Computed values

Rb2TiCl4Br2 (I4/mmm, no. 139), +0.8% (001) biaxial strain
functional: DFT (PBEsol)
energy relative to the unstrained cell: 0.218 meV/atom
mean in-plane stress, positive in tension: 0.149 GPa

LaCu2InO4 (P-3m1, no. 164), +3% (0001) biaxial strain
functional: OFR2
energy relative to the unstrained cell: 12.10 meV/atom
mean in-plane stress, positive in tension: 4.327 GPa

NaICl2 (C2/c, no. 15), -1% (001) biaxial strain
functional: MACE-MPA-0 (machine-learned potential)
energy relative to the unstrained cell: 0.290 meV/atom
mean in-plane stress, positive in tension: -0.127 GPa

ZrSe3 (P21/m), -3% biaxial strain in the (001) plane
functional: HSE06+D3(BJ)
energy relative to the unstrained cell: 19.23 meV/atom
mean in-plane stress, positive in tension: -4.534 GPa

ScAlPAs (R3m, no. 160), under biaxial strain of +1% in the (11-20) plane, other dimensions fixed
functional: DFT (PBEsol)
energy relative to the unstrained cell: 2.338 meV/atom
mean in-plane stress, positive in tension: 1.529 GPa

Ba4BiAsO8 (Cmmm, no. 65), uniaxial strain ε = -1.5% along [100]
functional: DFT (r2SCAN)
energy relative to the unstrained cell: 1.595 meV/atom
uniaxial stress, positive in tension: -2.053 GPa

TiSi3C4 (Pmm2, no. 25), under biaxial strain of +1% in the (001) plane, other dimensions fixed
functional: r2SCAN+D3(BJ)-ATM
energy relative to the unstrained cell: 3.258 meV/atom
mean in-plane stress, positive in tension: 4.682 GPa

Pb2SnS3 (Immm, no. 71), +0.5% (010) biaxial strain
functional: DFT (PBEsol)
energy relative to the unstrained cell: 0.619 meV/atom
mean in-plane stress, positive in tension: 0.784 GPa

Na2LiTlI4 (Cmmm, no. 65), -0.5% (010) biaxial strain
functional: DFT (LDA)
energy relative to the unstrained cell: 0.244 meV/atom
mean in-plane stress, positive in tension: -0.261 GPa

InAl3P2Sb2 (Cm, no. 8), +1% (001) biaxial strain
functional: DFT (LDA)
energy relative to the unstrained cell: 1.719 meV/atom
mean in-plane stress, positive in tension: 1.101 GPa

rock-salt SrO (Fm-3m), +0.5% uniaxial strain along [110]
functional: DFT (PBEsol)
energy relative to the unstrained cell: 0.173 meV/atom
uniaxial stress, positive in tension: 0.712 GPa

Sc2Zr2FeRuCo2 (I4mm, no. 107), +1.2% (001) biaxial strain
functional: PET-OMat-S (machine-learned potential)
energy relative to the unstrained cell: 4.043 meV/atom
mean in-plane stress, positive in tension: 3.299 GPa

Cd2I3Cl3 (C2, no. 5), +2% (001) biaxial strain
functional: PET-OMAD-S (machine-learned potential)
remark: doubtful: it relaxed to a cell whose proportions differ from the given one's by over 8%
energy relative to the unstrained cell: 0.462 meV/atom
mean in-plane stress, positive in tension: 0.084 GPa

InGa2P2As (I-4m2, no. 119), +2.4% (001) biaxial strain
functional: PET-OMat-S (machine-learned potential)
energy relative to the unstrained cell: 8.017 meV/atom
mean in-plane stress, positive in tension: 2.188 GPa

Y2C3N6 (C2/m, no. 12), -2.4% (001) biaxial strain
functional: DFT (PBEsol)
energy relative to the unstrained cell: 7.919 meV/atom
mean in-plane stress, positive in tension: -4.408 GPa

Sc4In3N7 (R3m), -4.5% uniaxial strain along [0001]
functional: DFT (r2SCAN)
energy relative to the unstrained cell: 27.18 meV/atom
uniaxial stress, positive in tension: -15.93 GPa

Sc4Se3SCl4 (Fmm2, no. 42), -1% (001) biaxial strain
functional: SevenNet-l3i5+D3(BJ) (machine-learned potential)
energy relative to the unstrained cell: 1.802 meV/atom
mean in-plane stress, positive in tension: -1.238 GPa

Sc2ZnGeO6 (R3, no. 146), strained +5.4% in shear between [11-20] and [1-100]
functional: rigid-ion Morse (force field)
energy relative to the unstrained cell: 9.837 meV/atom
shear stress: 5.404 GPa

YScAlN3 (P3m1, no. 156), uniaxial strain ε = -1.6% along [1-100]
functional: PET-OMAD-S (machine-learned potential)
energy relative to the unstrained cell: 2.747 meV/atom
uniaxial stress, positive in tension: -5.042 GPa

PbSnSe2 (P4/mmm, no. 123), +1.6% (001) biaxial strain
functional: BEEF-vdW
energy relative to the unstrained cell: 5.162 meV/atom
mean in-plane stress, positive in tension: 1.681 GPa

MgCdSTe (R3m, no. 160), under biaxial strain of +2% in the (0001) plane, other dimensions fixed
functional: DFT (r2SCAN)
energy relative to the unstrained cell: 6.916 meV/atom
mean in-plane stress, positive in tension: 1.989 GPa

MgAgCl3 (R-3), +1.5% biaxial strain in the (0001) plane
functional: DFT (r2SCAN)
energy relative to the unstrained cell: 1.974 meV/atom
mean in-plane stress, positive in tension: 0.952 GPa

HfTe (I4_1md, no. 109), strained +4.5% in shear between [110] and [001]
functional: MACE-MPA-0 (machine-learned potential)
energy relative to the unstrained cell: 10.08 meV/atom
shear stress: 3.076 GPa

BeGaAlTe4 (I-4, no. 82), +1.6% (001) biaxial strain
functional: DFT (PBEsol)
energy relative to the unstrained cell: 2.544 meV/atom
mean in-plane stress, positive in tension: 0.976 GPa

rock-salt ZnO (Fm-3m, no. 225), uniaxial strain ε = -1% along [001]
functional: DFT (PBEsol)
energy relative to the unstrained cell: 0.486 meV/atom
uniaxial stress, positive in tension: -1.507 GPa

Hg4ZnS5 (I-4m2, no. 119), uniaxial strain ε = +1% along [100]
functional: DFT (PBEsol)
energy relative to the unstrained cell: 0.377 meV/atom
uniaxial stress, positive in tension: 0.507 GPa

Cd2SnSiP4 (I-4, no. 82), +2.4% (110) biaxial strain
functional: DFT (PBEsol)
energy relative to the unstrained cell: 10.91 meV/atom
mean in-plane stress, positive in tension: 3.123 GPa

InAl3Sb4 (I-42m, no. 121), -2% (100) biaxial strain
functional: DFT (PBEsol)
energy relative to the unstrained cell: 5.903 meV/atom
mean in-plane stress, positive in tension: -1.590 GPa

MgCd3Te4 (P3m1, no. 156), uniaxial strain ε = -1% along [1-100]
functional: MACE-MPA-0 (machine-learned potential)
energy relative to the unstrained cell: 0.362 meV/atom
uniaxial stress, positive in tension: -0.315 GPa

CsRb2BiF6 (R3, no. 146), +1% (0001) biaxial strain
functional: GAM
energy relative to the unstrained cell: 0.517 meV/atom
mean in-plane stress, positive in tension: 0.431 GPa

Ga3Al2P3Sb2 (Imm2, no. 44), -3% (001) biaxial strain
functional: r2SCAN+D3(BJ)
energy relative to the unstrained cell: 16.92 meV/atom
mean in-plane stress, positive in tension: -4.057 GPa

In3Al2N2P3 (R3m, no. 160), uniaxial strain ε = +2.4% along [1-100]
functional: hybrid DFT (HSE06)
energy relative to the unstrained cell: 4.292 meV/atom
uniaxial stress, positive in tension: 3.050 GPa